Computed values

DFT (r2SCAN) run on amorphous mixed oxide of indium, gallium and zinc in the atomic proportions 2:1:2, O atom (bonded to 2 In and 1 Zn; to 3 In and 1 Zn without the defect; 3.32 Å from the defect) at an O vacancy (charge +2; the missing O was bonded to 3 In; nearest metals In at 2.2 Å, In at 2.9 Å, In at 3.0 Å, Zn at 3.1 Å and Ga at 3.6 Å) (remark: not checked against measurements; a learned potential made the glass; without the cell's charged background, about 0.2 eV higher per unit of positive charge; with the core hole its sign may differ) finished: O 1s binding energy shift in the initial-state approximation, relative to the O mean in the pristine film = -0.33 eV, initial-state oxygen 1s core-electron binding energy minus that of the same atom without the defect = -0.22 eV
CCSD(T)//ωB97X-D3(BJ) run on NCl2⁺ + Br + 2e⁻ channel in electron ionization of gaseous NCl2Br (remark: not checked against measurements) finished: Eth (thermochemical, 0 K) = 11.04 eV
r2SCAN+rVV10 run on rutile TiO2 with 1 Al for Ti and 1 F for O in 8 formula units, lowest arrangement found, (001) film at +2% biaxial strain, space group Cm (remark: not checked against measurements) finished: effective CN of Ti atoms = 5.6, maximum atomic displacement of Ti relative to its ideal position = 0.26 angstrom, maximum atomic displacement of O relative to its ideal position = 0.08 angstrom, maximum atomic displacement of F relative to its ideal position = 0.10 angstrom
PBE0-D3(BJ)//ωB97X-D3(BJ) run on the gas-phase dissociative electron attachment e⁻ + GeH(OH) → GeH + OH⁻ (remark: not checked against measurements) finished: Eth (thermochemical, 0 K) = 2.58 eV